| formula | symmetry | case | method | remark | result |
|---|---|---|---|---|---|
| orthorhombic Sr3AlSb3 | Cmce | substitutional tellurium impurity at the antimony site, site 16g at 0.16 0.21 0.62 | r²SCAN+rVV10 with HSE06 band edges | - | (1+/0) level relative to the valence band maximum 1.00 eV; (1+/0) level's depth below the conduction band minimum 0.02 eV |
| orthorhombic UFeSi (101) | Pnma | outermost layer U, subsurface USi | DFT (r2SCAN) | - | scalar surface stress ½ Tr f (positive if tensile) 1.1 N/m |
| Co4Ni3 | Immm | (011) surface, ending in Ni over Ni and Co | DFT (r2SCAN) | - | workfunction 4.6 eV |
| orthorhombic Ca2Ge | - | vacant germanium site | r²SCAN with HSE06 band edges | further charges may be stable | ZPL energy for electron capture by the +2 charge state 0.39 eV; relaxation energy for electron capture in charge state +2 0.18 eV; average phonon energy ⟨ħω⟩ for electron trapping at a defect of charge +2 22 meV; lower limit on the Huang–Rhys factor for electron capture by a center of charge +2 8.3; classical electron capture barrier ΔE_b (initial charge +2) 0.06 eV |
| wurtzite GaN | P63mc | B on Ga's site next to a vacancy of N | DFT (r2SCAN) | - | relative energy of the most stable configuration found at 3.23 Å separation (q = +3, closest pair set to zero) 1.63 eV; relative energy of the most stable configuration found at 3.73 Å separation (q = +3, closest pair set to zero) 1.42 eV; relative energy of the most stable configuration found at 3.74 Å separation (q = +3, closest pair set to zero) 1.38 eV; relative energy of the most stable configuration found at 4.54 Å separation (q = +3, closest pair set to zero) 1.39 eV |
| tetragonal TaMoN (100) | P4/nmm | outermost layer half a plane of TaMoN, subsurface TaMoN | DFT (r2SCAN) | - | outward relaxation of surface Ta atoms relative to the slab center -0.38 Å; outward relaxation of surface Mo atoms relative to the slab center -0.11 Å; outward relaxation of surface N atoms relative to the slab center -0.12 Å |
| trigonal BiSeAt | P3m1 | - | r²SCAN+rVV10 | - | layer thickness d (between outermost atomic centres) 3.71 Å; relaxation strain of the exfoliated layer -0.2 %; bulk layer spacing d 6.81 Å; minimum interlayer atom–atom distance 3.96 Å |
| cubic CaPt4Au (100) | F-43m | outermost layer half a plane of Au, subsurface 2 Pt | DFT (r2SCAN) | - | outward relaxation of surface Au atoms relative to the slab center -0.37 Å |
| tetragonal Ba2MnTaO6 (110) | I4/mmm | outermost layer Ba2O2, subsurface MnTaO4 and, on the other side, outermost layer MnTaO4, subsurface Ba2O2 | r²SCAN+U | - | average surface formation energy 1.24 J m⁻²; energy of the lowest unoccupied surface state below the CBM 0.73 eV; average isotropic surface stress (positive = tensile) 2.7 N/m |
| InAlS3 | Cmc21 | - | hybrid DFT (HSE06) | - | calculated monolayer band gap 3.28 eV |
| PbFCl-type NdOCl (001) | - | outermost layer Cl, subsurface Nd | DFT (r2SCAN) | - | γ_surf 0.3 J m⁻² |
| NdSF | P4/nmm | Mg on Nd's site, in the growth that favours it most | r²SCAN with HSE06 band edges | further charges may be stable | defect formation energy at the valence band maximum (q = 0) 2.32 eV; defect formation energy at the valence band maximum (q = -1) 2.74 eV |